DFT results

We ran r2SCAN+rVV10 on the cubic AlAs(110)/tetragonal InGaP$_2$(112) [zincblende (110)] interface and found that its work of separation is 1.94 J/m², its shortest distance across is 2.36 Å and its interface dipole is -0.02 eV.
When the YSi/Si(111) interface, with Al segregation is calculated with r2SCAN with HSE06 band edges (remark: this method failed its lab check), the electron barrier is 0.62 eV and the hole barrier is 0.50 eV.
We ran r2SCAN+rVV10 on I-42d AgAlS2(101) on Fm-3m CrN(100) and found that its work of separation is 1.38 J/m², its shortest distance across is 1.89 Å and its interface dipole is 1.42 eV.
When the Ru$_2$P/AlAs(001) interface is calculated with r2SCAN with HSE06 band edges (remark: this method failed its lab check), the electron barrier is 0.61 eV and the hole barrier is 1.39 eV.
When Sr$_{0.6}$Sm$_{0.4}$O$_{1.2}$ in contact with GaN is calculated with r2SCAN with hybrid band edges (remark: a learned potential made the glass; 4f levels left out), the hole barrier is 0.332 eV.
We ran r2SCAN+rVV10 with HSE06 band edges on Rh(111) on LiF(001) (rock salt structure) and found that its electron barrier is 6.86 eV.
When the largely disordered SrTi–ZrO$_2$ interface is calculated with r²SCAN (remark: a learned potential made the glass; this method failed its lab check), the effective work function is 3.590 eV.
We ran r2SCAN+rVV10 with dielectric-dependent hybrid r2SCAN band edges on the tetragonal MgSiAs$_2$(001)/tetragonal InGaP$_2$(001) [zincblende (100)] heterojunction, lattice match 3 (remark: not checked against measurements) and found that its valence offset (film less substrate) is 0.03 eV and its conduction offset (film less substrate) is 0.11 eV.